crystal, system, method, result
anti-CdI2-type CTa2, -, DFT (r2SCAN), density of states N(E) averaged over approximately EF ± 0.4 eV 0.238 states/eV per atom
full-Heusler Co2FeAl, "Ga replacing Fe (Ga_{Fe}), 1 in 8", DFT (PBE), density of states N(E) averaged over approximately EF ± 0.4 eV 0.424 states/eV per atom; total magnetic moment per cell 35 μB; largest single-site spin moment (m_max) 2.744 μB